DFT results

* orthorhombic AuTa2 (space group Fmmm, #69): r²SCAN lowest optical-branch frequency at the BZ center (negative for an imaginary mode) 67.34 cm⁻¹
* Ti3PbB (space group Pm-3m), on the lattice of Ti3GaB: PET-OMat-S (machine-learned potential) lowest optical-branch frequency at the BZ center (negative for an imaginary mode) 146.5 cm⁻¹
* monoclinic Al3NiCo2 (space group C2/m, #12), -3% equibiaxial strain in (001): PBEsol lowest optical-branch frequency at the BZ center (negative for an imaginary mode) 182.3 cm⁻¹
* hexagonal NiAg2Si (space group P63/mmc, #194): MACE-MPA-0 (machine-learned potential) lowest optical-branch frequency at the BZ center (negative for an imaginary mode) 69.93 cm⁻¹
* rhombohedral KAcSe2 (space group R-3m, #166), at the lattice parameters of AcTlSe2: PBEsol lowest optical-branch frequency at the BZ center (negative for an imaginary mode) 89.01 cm⁻¹, mean electronic dielectric constant ε∞ 5.151, directionally averaged long-wavelength refractive index 2.270, birefringence (ne − no) -0.289
* tetragonal VGe2 (space group I4/mmm, #139), under +5.4% shear between [001] and [110]: AM05 lowest optical-branch frequency at the BZ center (negative for an imaginary mode) 175.7 cm⁻¹
* half-Heusler HfIrBi (space group F-43m): PBEsol lowest optical-branch frequency at the BZ center (negative for an imaginary mode) 138.7 cm⁻¹
* CsCuSi2 (space group P42/mmc): PBEsol (remark: doubtful: the pseudopotential, basis or grid may have caused an error) lowest optical-branch frequency at the BZ center (negative for an imaginary mode) -166.0 cm⁻¹